Calculated properties

ZrSn2Se6 (C2/m), two-dimensional crystal, layer number N = 1 by PET-OMAD-S (machine-learned potential) (remark: doubtful: it includes the strain energy of another functional's geometry) -> energy of formation -0.6 eV/atom
orthorhombic germanium monosulfide (Pnma) by PET-MAD-S 1.6 (machine-learned potential) (remark: doubtful: it includes the strain energy of another functional's geometry) -> energy of formation -0.3 eV/atom; vs measured: formation enthalpy -69 kJ/mol (298 K)
HfZr5C2N4 (Pm) by DFT (r2SCAN) -> density of states within about 0.4 eV of the Fermi level 0.273 states/eV per atom, energy of mixing from Hf3CN2 and Zr3CN2 in the P21/m structure -0.699 meV/atom
Ge5Si (Cm), V_Ge× (next to 2 Ge and 2 Si), silicon-rich, 30 atoms/cell by DFT (LDA) (remark: doubtful: it includes the strain energy of another functional's geometry) -> defect formation energy 3.4 eV
GaAl4As4Sb (R3m) by DFT (PBE) -> hole mass (harmonic mean over directions) 0.195 m_e
CoNiCu (Imm2) by DFT (PBEsol) -> density of states within about 0.2 eV of the Fermi level 1.195 states/eV per atom, mean Fermi velocity 2.316 10⁵ m/s, spin polarisation near the Fermi level -73.29 %, largest spin moment on one atom 1.634 μB
Cu (copper), film, in (001) orientation,, ca. 11 Å thick by DFT (PBE) -> work function 4.6 eV
SrCaN (P2/m), (110) slab, t_film = 9.5 Å by DFT (PBEsol) -> surface energy 0.6 J/m2